With HSE06, we obtain for the point defect Zn_i in BN in F-43m (remark: a lower state may be missing; the guest may have taken a host atom's site; not converged with the cell's size; the host's gap may be too narrow; this method missed its lab check) an E(1-/0) - E_VBM of 4.24 eV, an E_CBM - E(1-/0) of 1.55 eV, an E(2-/1-) - E_VBM of 4.90 eV and an E_CBM - E(2-/1-) of 0.89 eV.

Calculations on the point defect Ni_Zr in tetragonal ZrO2 with HSE06 (remark: less sure for a partly filled d or f shell; an unsure finite-size correction; the host's gap may be too narrow; this method missed its lab check) yield an E(4+/6+) - E_VBM of 0.92 eV and an E_CBM - E(4+/6+) of 4.82 eV.

With DD-RSH-CAM, we obtain for the point defect Ru_i in ordered In0.75Al0.25As in P-43m (ordered phase of the alloy) (remark: a lower state may be missing; spin-orbit coupling matters here, and is left out; less sure for a partly filled d or f shell; this method missed its lab check) an E(0/1+) - E_VBM of 0.60 eV and an E_CBM - E(0/1+) of 0.56 eV.

With G0W0 from r2SCAN + r2SCAN relaxation energies, we obtain for the point defect Cu_Zn in zincite (ZnO) (remark: less sure for a partly filled d or f shell; a charge may not be stable; the host's gap may be too narrow; a doubtful quasiparticle; not converged with the cell's size; not checked against measurements) an E(1-/0) - E_VBM of 4.07 eV. Measurements on ZnO (P63mc) find a defect level below the conduction band of 0.16 eV (for Cu, acceptor (0/-), Cu on Zn site, variable-temperature Hall effect).

Calculations on Na on Hf's site in HfO2 in Pca21 with DD-RSH-CAM yield an E(3-/1-) - E_VBM of 2.26 eV and an E_CBM - E(3-/1-) of 4.84 eV.

Calculations on amorphous indium zinc oxide (In:Zn = 1:1 in atomic ratio) with interstitial oxygen (at a site where it rests at charge 0 as a peroxide ion, with O bonded to Zn at 1.97 Å, In at 2.33 Å, In at 2.40 Å, and O bonded to In at 2.17 Å, Zn at 2.35 Å, In at 2.38 Å) with HSE06 (remark: a learned potential made the glass; not checked against measurements, and a related check on crystals missed; one site in one model) yield an E(2-/0) - E_VBM of 1.48 eV.

With dielectric-dependent range-separated hybrid r2SCAN, we obtain for Ti adatom on a freestanding 1T-phase PtS2 monolayer (remark: one charge is never the lowest in HSE06 (negative U); such values missed their lab check) an E(1+/2+) - E_VBM of 0.42 eV, an E_CBM - E(1+/2+) of 2.74 eV and a vacuum-referenced (+2/+1) charge transition level of -6.84 eV.

With r2SCAN+rVV10 on r2SCAN geometries, we obtain for an additional Tl atom in organosilicate glass (SiCOH) with a 25% fraction of CH2 bridging groups (most stable site in each amorphous cell, cell-averaged) (remark: not checked against measurements; the glass is a bond-switching model) an E(0/1+) - E_VBM of 3.80 eV.

Calculations on the point defect Br_Se in orthorhombic GeSe with HSE06 (remark: a charge may not be stable; this method missed its lab check) yield an E(1-/1+) - E_VBM of 1.27 eV and an E_CBM - E(1-/1+) of 0.10 eV.

With r²SCAN, we obtain for the point defect Br_O in α-Al2O3 (spin magnetic moments of 1 and 2 μB in charge states +4 and +3, respectively, metastable in charge state +3) (remark: it has rearranged away from the named sites; one charge is never the lowest (negative U); the spin is unsure; an unsure charge correction; this method missed its lab check) an E(3+/4+) - E_VBM of 0.47 eV and an E_CBM - E(3+/4+) of 6.68 eV.

With DD-RSH-CAM, we obtain for the point defect Sn_Ta in orthorhombic Ta3N5 (8f position, CN = 6 (N), average neighbour distance 2.09 Å) (remark: this method missed its lab check) an E(1-/3+) - E_VBM of 0.73 eV and an E_CBM - E(1-/3+) of 1.57 eV.

Calculations on interstitial Fe in 2H-WSe2 in P63/mmc with r2SCAN+rVV10 with HSE06 band edges (remark: a lower state may be missing; less sure for a partly filled d or f shell) yield an E(0/1+) - E_VBM of 1.03 eV, an E_CBM - E(0/1+) of 0.47 eV, an E(1-/0) - E_VBM of 1.36 eV and an E_CBM - E(1-/0) of 0.15 eV.

Calculations on the H_i-F_O complex in periclase (MgO) (charge-state-specific ground-state geometry) with DD-r2SCAN (remark: the pair may not be bound; not checked against measurements) yield an E(0/2+) - E_VBM of 4.85 eV, a pressure dependence of the (+2/0) level above EV, d(ET − EV)/dP of 10 meV/GPa and a pressure dependence of the (+2/0) level depth below EC, d(EC − ET)/dP of 55 meV/GPa.

With DD-RSH-CAM, we obtain for K on In's site in InAl7N8 in Cm (an ordered alloy) an E(1+/2+) - E_VBM of 1.17 eV, an E_CBM - E(1+/2+) of 4.06 eV, an E(0/1+) - E_VBM of 1.82 eV, an E_CBM - E(0/1+) of 3.41 eV, an E(1-/0) - E_VBM of 2.42 eV and an E_CBM - E(1-/0) of 2.80 eV.

Calculations on the point defect Nb_Ta in B-Ta2O5 in C2/c with r2SCAN with HSE06 band edges (remark: less sure for a partly filled d or f shell; the host's gap is unsure) yield an E(1-/0) - E_VBM of 4.29 eV and an E_CBM - E(1-/0) of 0.45 eV.

Calculations on Si-substitutional In in freestanding ML MoSi2N4 with r2SCAN+rVV10 with spin–orbit coupling (remark: a carrier spreads over the cell; such values missed their lab check) yield an E(1-/0) - E_VBM of 0.40 eV, an E_CBM - E(1-/0) of 1.50 eV and a vacuum-referenced (0/-1) charge transition level of -5.07 eV.

With G0W0 from r2SCAN + r2SCAN relaxation energies, we obtain for the point defect Zn_Hf in ordered Hf0.5Zr0.5O2 in P21 (ordered phase of the alloy) (remark: the host's gap may be too narrow; the carriers probably lie mostly on the host's atoms; a doubtful quasiparticle; not converged with the cell's size; not checked against measurements) an E(2-/0) - E_VBM of 1.25 eV.

With HSE06, we obtain for the nitrogen-on-oxygen substitutional defect in InGaZnO4 (amorphous, low density, 5.53 g/cm³) (oxygen site, original nearest neighbors: Ga 1.86 Å, Zn 1.96 Å, In 2.11 Å) (remark: a learned potential made the glass; not checked against measurements, and a related check on crystals missed; one site in one model) an E(1-/1+) - E_VBM of 1.80 eV.

Calculations on substitutional Ni on the W site in freestanding 2H-WS2 monolayer with dielectric-dependent range-separated hybrid r2SCAN (remark: a charge is only barely stable; such values missed their lab check) yield an E(2-/1-) - E_VBM of 2.93 eV, an E_CBM - E(2-/1-) of 0.00 eV and a vacuum-referenced (-1/-2) charge transition level of -3.50 eV.

Calculations on the Vac_N-Si_N complex in β-Si3N4 (charge-state-specific ground-state geometry) with r²SCAN (remark: its two charges lie on unlike sites or axes; not checked against measurements) yield an E(2-/0) - E_VBM of 2.97 eV, a pressure dependence of the (0/-2) level above EV, d(ET − EV)/dP of -3 meV/GPa and a pressure dependence of the (0/-2) level depth below EC, d(EC − ET)/dP of 18 meV/GPa.

Calculations on Nb on Hf's site in HfSiO4 in I41/amd with r2SCAN with HSE06 band edges (remark: less sure for a partly filled d or f shell; the host's gap may be too narrow; this method missed its lab check) yield an E(0/1+) - E_VBM of 3.97 eV, an E_CBM - E(0/1+) of 3.27 eV, an E(1-/0) - E_VBM of 5.50 eV and an E_CBM - E(1-/0) of 1.75 eV.

Calculations on Sc on C's site in 3C-SiC in F-43m with r2SCAN with HSE06 band edges (remark: less sure for a partly filled d or f shell; an unsure finite-size correction; this method missed its lab check) yield an E(2+/3+) - E_VBM of 0.79 eV and an E_CBM - E(2+/3+) of 1.43 eV.

Calculations on the point defect B_i in zinc-blende InP in F-43m with DD-RSH-CAM (remark: a lower state may be missing; this method missed its lab check) yield an E(1+/3+) - E_VBM of 0.44 eV, an E_CBM - E(1+/3+) of 1.01 eV, an E(0/1+) - E_VBM of 1.44 eV and an E_CBM - E(0/1+) of 0.02 eV.

With G0W0 from r2SCAN + r2SCAN relaxation energies, we obtain for Co on Si's site in GeSi3 in P-4m2 (an ordered alloy, on the 1c site with 4 Si neighbours at a mean 2.36 Å) (remark: less sure for a partly filled d or f shell; not converged with the cell's size; not checked against measurements) an E(0/1+) - E_VBM of 0.40 eV and an E(1-/0) - E_VBM of 0.73 eV.